First-principles data

Task: estimate the SevenNet-l3i5 (machine-learned potential) result for monoclinic ordered LaSn0.25Ge0.75 in Cm, #8.
Answer: vt (polycrystal) 1.807 km/s and elastic Debye temperature θD 197.5 K

Task: estimate the LDA result for tetragonal TaVPd2Al2 in P-4m2, #115.
Answer: C44 72.58 GPa, νH 0.332, longitudinal wave velocity of the polycrystalline aggregate 5.477 km/s, vt (polycrystal) 2.749 km/s and elastic Debye temperature θD 358.9 K

Q: What does PBEsol give for orthorhombic InB3N2As2 in Amm2, #38?
A: The formation enthalpy is 0.23 eV per atom.

Q: What does HSE06 give for tetragonal Mg4Zn3In in P4/mmm, #123?
A: The formation enthalpy is -0.06 eV per atom.